Computed values

Cs2RbAsO4 (Imm2) was studied in r²SCAN, where its effective mass of electrons along the crystallographic b axis equals 0.45 mₑ, its conduction-band effective mass along c equals 0.48 mₑ and its a-axis electron effective mass equals 0.50 mₑ. C13H9N3O5 (P2_1) was studied in r2SCAN+rVV10, where its conduction-band effective mass at 2° from the normal to the (001) plane equals 3.8 mₑ, its effective mass of electrons along the crystallographic b axis equals 9.4 mₑ and its electron effective mass in a direction tilted 2 degrees from the a axis equals 12 mₑ. Within r²SCAN, Eu2BN2Br (R-3m) is found to have an ab-plane effective electron mass of 0.47 mₑ and a conduction-band effective mass along c of 0.76 mₑ. Within r²SCAN, K2IF5 (P-1) is found to have an electron effective mass along an axis tilted 9 degrees from [110] of 2.5 mₑ, an electron effective mass along an axis tilted 19 degrees from [101] of 4.9 mₑ and an electron effective mass along an axis tilted 11 degrees from [1−1−1] of 6.2 mₑ. Within r²SCAN, VAgCaO4 (P2_1/m) is found to have an effective mass of electrons along the crystallographic b axis of 3.4 mₑ, a conduction-band effective mass at 11° from the normal to the (001) plane of 6.7 mₑ and an electron effective mass in a direction tilted 11 degrees from the a axis of 13 mₑ. Ba2As2O7 (P-1) was studied in r²SCAN, where its electron effective mass along an axis tilted 13 degrees from [1−11] equals 0.46 mₑ, its electron effective mass along an axis tilted 3 degrees from [110] equals 0.54 mₑ and its electron effective mass along an axis tilted 27 degrees from [1−1−1] equals 0.56 mₑ. Within r2SCAN+rVV10, Sr2Cs3Br7 (I4/mmm) is found to have an ab-plane effective electron mass of 0.38 mₑ and a conduction-band effective mass along c of 0.42 mₑ. Within r2SCAN+U, UKRb2Cl6 (C2/m) is found to have an electron effective mass along an axis tilted 7 degrees from [10−1] of 0.51 mₑ and an effective mass of electrons in the plane perpendicular to that direction of 0.58 mₑ. C10H8N2OS2 (P-1) was studied in r2SCAN+rVV10, where its electron effective mass along an axis tilted 16 degrees from [10−1] equals 3.0 mₑ, its electron effective mass along an axis tilted 12 degrees from [101] equals 4.1 mₑ and its electron effective mass at 13° from the normal to the ac plane equals 9.0 mₑ. Within r2SCAN+rVV10, PuCe2K3Te6 (C2/m) is found to have an effective mass of electrons along the crystallographic b axis of 22 mₑ. Ag2NdTlS3 (Pnma) was studied in r²SCAN, where its effective mass of electrons along the crystallographic b axis equals 0.26 mₑ, its conduction-band effective mass along c equals 1.4 mₑ and its a-axis electron effective mass equals 2.9 mₑ. AsPSe3 (Ima2) was studied in r2SCAN+rVV10, where its conduction-band effective mass along c equals 0.69 mₑ, its a-axis electron effective mass equals 0.84 mₑ and its effective mass of electrons along the crystallographic b axis equals 12 mₑ. Within r²SCAN, PbIrRbH6 (P3m1) is found to have an ab-plane effective electron mass of 0.58 mₑ and a conduction-band effective mass along c of 3.4 mₑ. Within r²SCAN, ErDySm2N4 (P2/m) is found to have an effective mass of electrons along the crystallographic b axis of 0.16 mₑ, an electron effective mass along an axis tilted 8 degrees from [10−1] of 0.17 mₑ and an electron effective mass along an axis tilted 8 degrees from [101] of 0.18 mₑ. Within r2SCAN+rVV10, RbFr2Br3 (P-3m1) is found to have an ab-plane effective electron mass of 0.35 mₑ and a conduction-band effective mass along c of 0.37 mₑ. CsAgF3 (I4/mcm) was studied in r²SCAN, where its ab-plane effective electron mass equals 4.7 mₑ and its conduction-band effective mass along c equals 0.26 mₑ. Within r2SCAN+U+rVV10, CrPaCl6 (C2/m) is found to have an electron effective mass along an axis tilted 2 degrees from [101] of 1.1 mₑ and an effective mass of electrons along the crystallographic b axis of 22 mₑ. Within r2SCAN+U, Li4NiFeO6 (C2) is found to have an electron effective mass along an axis tilted 2 degrees from [101] of 1.6 mₑ, an effective mass of electrons along the crystallographic b axis of 4.6 mₑ and an electron effective mass along an axis tilted 3 degrees from [10−1] of 5.7 mₑ. Within r²SCAN, PuRb2O2F4 (C2/m) is found to have an effective mass of electrons along the crystallographic b axis of 22 mₑ. ZnLiF4 (P2_1/c) was studied in r²SCAN, where its me* (10° from [001]) equals 1.9 mₑ, its conduction-band effective mass 10° off the bc-plane normal equals 5.7 mₑ and its effective mass of electrons along the crystallographic b axis equals 6.0 mₑ. Within r²SCAN, Zr3Mn2S8 (C2/m) is found to have an effective mass of electrons along the crystallographic b axis of 0.38 mₑ, a me* (12° from [001]) of 1.0 mₑ and a conduction-band effective mass 12° off the bc-plane normal of 8.0 mₑ. Hg2KRb2Cl7 (I4/mmm) was studied in r2SCAN+rVV10, where its ab-plane effective electron mass equals 0.32 mₑ and its conduction-band effective mass along c equals 1.6 mₑ. Within r2SCAN+rVV10, TeSe2 (C2) is found to have an electron effective mass along an axis tilted 25 degrees from [101] of 0.10 mₑ, an electron effective mass along an axis tilted 5 degrees from [10−1] of 0.21 mₑ and an effective mass of electrons along the crystallographic b axis of 0.25 mₑ. MoRb2I2Br4 (C2/m) was studied in r2SCAN+U+rVV10, where its effective mass of electrons along the crystallographic b axis equals 1.1 mₑ and its conduction-band effective mass along c equals 1.2 mₑ.